At the r2SCAN level, Li solute atom at an Mo lattice site, coherent TB on (112), in Mo (molybdenum) (Im-3m) (remark: not checked against measurements; the reference site may not be converged) shows an E_seg at the site nearest the fault plane, negative for binding of 0.114 eV and an E_seg at the most stable site near the fault, negative for binding of -0.129 eV.